Calculated properties

| compound | case | theory | remark | result |
|---|---|---|---|---|
| bare Cu(111) | reaction Ru(tmm)(CO)3 → Ru(tmm)(CO)2* + CO* (Ru(tmm)(CO)3 = tricarbonyl(trimethylenemethane)ruthenium) at a full inhibitor layer of isopropanol (bound by iPrOH → C3H7O* + ½ H2; 3.4 per nm²), 1.48 nm² cell | r2SCAN+rVV10 | the inhibitors move aside, over an unknown barrier | d<sub>TS</sub>(Ru–C), reacting atoms 2.36 Å; d<sub>TS</sub>(C–Cu), reacting atoms 1.87 Å |
| clean TiN(100) | reaction Ru(cymene)(chd) → Ru(cymene)* + chd* (Ru(cymene)(chd) = (1,3-cyclohexadiene)(p-cymene)ruthenium) at a full inhibitor layer of bis(dimethylamino)dimethylsilane (bound by SiMe2(NMe2)2 → SiC4H12N* + C2H6N*; 1.1 per nm²), 1.78 nm² cell | r2SCAN+rVV10 | an unconfirmed saddle; other bonds change too | d(Ru–C)_TS, shortest of 4 reacting pairs 2.16 Å; longest of the 4 reacting Ru–C distances at the transition state 2.63 Å; d<sub>TS</sub>(Ru–Ti), reacting atoms 2.57 Å; d<sub>TS</sub>(C–Ti), reacting atoms 3.16 Å |
| Ru (0001), bare | reaction Ru(tmm)(CO)3 → Ru(tmm)(CO)2* + CO* (Ru(tmm)(CO)3 = tricarbonyl(trimethylenemethane)ruthenium) at a full inhibitor layer of imidazole (bound by imidazole → C3H3N2* + ½ H2; 4.4 per nm²), less one molecule per cell,, 1.57 nm² cell | r2SCAN+rVV10 | the inhibitors move aside, over an unknown barrier | shorter of the two Ru-C distances involved in the reaction at the transition state 1.97 Å; longer reacting Ru–C bond distance at the saddle point 2.81 Å; Ru–Ru distance at the reaction center in the transition-state structure 2.79 Å |